DFT-PBEsol run on α-cristobalite SiO2(101) with 4.9 single silanols per nm², band of the N-Si stretch of SiH bonded to two N and O (mixed with the symmetric N-C stretch of CH3 bonded to N; one mode per cell) at the reacting site after the step Hf-O-H* + SiH(NMe2)3 → Hf-O-SiH(NMe2)2* + HNMe2 (earlier: HfCl4 binds at O-H and loses Cl as HCl, then H2O replaces the grafted group's Cl with OH, releasing HCl (three times)), 1.6 nm² cell (remark: such values missed their lab check in r2SCAN+rVV10; the product may have lower forms) finished: harmonic frequency = 594 1/cm